First-principles data

Formula & Space group & System & observed & Theory & Remark & Electron effective mass [m_e] \\
\hline
selenium trioxide & Cmcm, No. 63 & at p = 4 GPa & - & r2SCAN+D3(BJ) & - & 0.54 \\
Al₇P₂As₂Sb₃ & R3m, No. 160 & - & - & DFT (r2SCAN) & - & 0.36 \\
hexachlorobenzene (C₆Cl₆) & - & +0.5% (100) biaxial strain & - & rVV10 & - & 0.72 \\
C₄H₈N₂O₃ & P2₁, No. 4 & at p = 2 GPa & - & vdW-DF3-opt1 & - & 2.72 \\
CO2 & P42/mnm & - & - & rev-vdW-DF2 & - & 0.73 \\
GaAuSTe & Cc, No. 9 & - & - & EV93 & - & 0.40 \\
C2H4O2SSe & Pc & -3% uniaxial strain along [010] & - & HSE06+D3 & - & 1.12 \\
C₆H₆BrN & P2₁/m, No. 11 & at p = 3 GPa & - & MS1 & - & 2.76 \\
HfBi₁₂O₂₀ & I23, No. 197 & +2.4% (001) biaxial strain & - & DFT (r2SCAN) & - & 0.56 \\
SnCdCl₆ & R3̄, No. 148 & - & - & MS0 & - & 0.53 \\
Zn₆TeS₅ & P31m, No. 157 & - & - & DFT-PBEsol & - & 0.16 \\
CI₃F & Pnma, No. 62 & at p = 4.5 GPa & - & PBEsol+D3(BJ) & doubtful & 1.27 \\
Ag₃P₁₁ & Cm, No. 8 & -4.5% biaxial strain in (001), no Poisson relaxation & - & DFT (r2SCAN) & - & 0.44 \\
LiHgPS4 & I-4 & - & - & DFT-PBEsol & - & 0.43 \\
C₁₀H₆Tl₂F₄N₄ & C2/m, No. 12 & at p = 4 GPa & - & DFT (LDA) & - & 1.26 \\
C₄H₇BrClNS₂ & Cc, No. 9 & - & - & r2SCAN+SOC & doubtful & 6.84 \\
Mo4Te7Se & Cm & -3.6% biaxial strain in the (100) plane, other dimensions held & - & DFT (LDA) & doubtful & 0.42 \\
C10H22 & P-1 & at 1.5 GPa & - & rVV10 & - & 0.79 \\
C₁₀H₈Cl₂F₂N₂Pt & P1̄, No. 2 & at p = 1 GPa & - & r2SCAN+D3(BJ)-ATM+SOC & - & 2.15 \\
AgLaCaS₂Se & Cmcm, No. 63 & - & - & DFT (r2SCAN) & - & 1.00 \\
CdAg₂SiSTe₃ & Cm, No. 8 & ordered Cm structure with 50% unlike-atom pairs & - & DFT (r2SCAN) & - & 0.13 \\
sulfur dioxide & Aea2, No. 41 & at p = 0.5 GPa & - & DFT (r2SCAN) & - & 2.65 \\
C₁₆H₄Cl₄N₄ & P1̄, No. 2 & -0.5% (010) biaxial strain & - & r2SCAN+D3(BJ)-ATM & doubtful & 4.19 \\
wolframite InTaO4 & P2/c & -2% uniaxial strain along [100] & - & DFT-PBEsol & - & 1.03 \\
CsCdIrCl6 & P312 & - & - & hybrid DFT (HSE06) & doubtful & 3.17 \\
SbNO₂F₆ & Cmmm, No. 65 & - & - & DFT (LDA) & doubtful & 7.48 \\
BaLi₂GeSTeSe₂ & Cm, No. 8 & - & - & DFT-PBEsol & - & 0.36 \\
barium lutetium tantalate & P4/mmm, No. 123 & - & - & DFT (r2SCAN) & doubtful & 0.50 \\
C₄F₄S₃ & P1̄, No. 2 & - & - & HSE06+D3(BJ) & doubtful: the cell isn't fully relaxed & 3.03 \\
Sn₄Mg₃GeO₈ & Pm, No. 6 & - & - & DFT (LDA) & - & 0.51 \\
CHI₃ & P6₃, No. 173 & at p = 8 GPa & - & r2SCAN+D3(BJ) & - & 0.41 \\
zinc telluride & P6₄22, No. 181 & -2.4% (112̄0) biaxial strain & unstrained ZnTe (cubic, F-43m): electron mass 0.122 m_e & HLE17 & - & 0.09 \\